At the r2SCAN+rVV10 level, In4As3P [P-43m] shows a density of 5.41 g/cm³, an energy above competing phases of 3 meV/atom and a cohesive energy of 3.27 eV/atom.